Simulation summary

Q: What does PBE+D3(BJ) give for FeOCl-type TiNBr (remark: doubtful)?
A: The m$_e$* is 0.29 mₑ.

Q: What does PBE give for Cd$_2$InP (Cmcm)?
A: The formation energy per atom is 0.07 eV atom⁻¹.